How well do first-principles methods describe Bi12GeO20 (I23)?

Band gap: calculated: G0W0 from r²SCAN, on the r²SCAN structure 3.83 eV; optB86b-vdW 2.39 eV; r2SCAN 2.94 eV; PBE0, on the r²SCAN structure 4.32 eV; GW (G0W0 from r²SCAN) 3.82 eV; an optimally tuned hybrid with spin-orbit coupling, on the r²SCAN structure 3.54 eV; PBEsol 2.35 eV; HSE06, corrected for spin-orbit coupling 3.35 eV; PBE0 4.41 eV; r²SCAN with spin-orbit coupling, on the r²SCAN structure 2.62 eV; LDA 2.33 eV; PBE 2.48 eV; PBE+D3 2.42 eV; HSE06 3.62 eV | lab: 3.25 eV (photoconductivity); 3.0 eV (optical gap, approximate absorption edge); 3.2 eV (single crystal)